ZnCr2C (space group #166) was studied in HSE06, where its near-Fermi-level density of states (DOS, window half-width ≈ 0.2 eV) equals 0.584 states/eV per atom and its mean Fermi speed equals 3.908 10⁵ m/s. Within optB88-vdW, Sn2TaZrS8 (space group #10) (+2.4% biaxial strain in the (100) plane) is found to have a near-Fermi-level density of states (DOS, window half-width ≈ 0.4 eV) of 0.223 states/eV per atom.